crystal & space group & system & method & result \\
\hline
AgZnPO₄ (silver zinc phosphate) & P2₁/c & (102̄)-oriented surface, terminated by O over ZnO & DFT-r2SCAN & change in distance of the outermost O atoms from the slab midplane on relaxation 0.01 Å \\
rock-salt scandium monosulphide (111) & - & terminated by half a plane of S over Sc & DFT-r2SCAN & change in distance of the outermost S atoms from the slab midplane on relaxation -0.07 Å \\
CaCu₂Ge₂ (103) & I4/mmm & terminated by Cu over Ge & DFT-r2SCAN & change in distance of the outermost Cu atoms from the slab midplane on relaxation -0.42 Å \\
Hf3ZnN & Cmcm & (010) surface, ending in Zn over 2 Hf & DFT-r2SCAN & change in distance of the outermost Zn atoms from the slab midplane on relaxation 0.26 Å \\
CoSbS & P213 & (110) surface, ending in half a plane of S over Co & DFT-r2SCAN & change in distance of the outermost S atoms from the slab midplane on relaxation -0.22 Å \\
A15 Ta3Au & Pm-3n & (100) surface, ending in half a plane of Ta over Ta2Au & DFT-r2SCAN & change in distance of the outermost Ta atoms from the slab midplane on relaxation -0.19 Å \\
MgHfN₂ (100) & I4₁/amd & terminated by MgHfN₂ over MgHfN₂ & DFT-r2SCAN & change in distance of the outermost Mg atoms from the slab midplane on relaxation -0.01 Å; change in distance of the outermost N atoms from the slab midplane on relaxation -0.02 Å; change in distance of the outermost Hf atoms from the slab midplane on relaxation -0.10 Å \\
Ga4SnSb2Se & I-42m & (001) surface, ending in half a plane of Sb over 2 Ga & r²SCAN+rVV10 & change in distance of the outermost Sb atoms from the slab midplane on relaxation 0.09 Å \\
Ce₃Si₂S₈Br (110) & C2/c & terminated by half a plane of Br over Ce & DFT-r2SCAN & change in distance of the outermost Br atoms from the slab midplane on relaxation 0.44 Å \\
K₂Cu₃(SeO₃)₄ (001) & P1̄ & terminated by Se over 2 O & DFT-r2SCAN & change in distance of the outermost Se atoms from the slab midplane on relaxation -0.02 Å \\
Ba₄Bi₂O (110) & I4mm & terminated by half a plane of Ba over Ba₂Bi₂O & r²SCAN+rVV10 & change in distance of the outermost Ba atoms from the slab midplane on relaxation -0.23 Å \\
FeTi₃S₆ (0001) & P3̄1c & terminated by half a plane of Ti over 3 S & DFT-r2SCAN & change in distance of the outermost Ti atoms from the slab midplane on relaxation -0.43 Å \\